Computed values

At the PBEsol level, the coincidence interface of Cu(111) with Ta-terminated WC-type TaN(0001) (matched at 4:3 surface cells, rotated by 30°, TaN strained by -0.6% and -0.6%) (remark: not checked against measurements; an idealized interface) shows a work of cleaving inside the Cu, leaving its interfacial layer attached of 3.20 J m-2.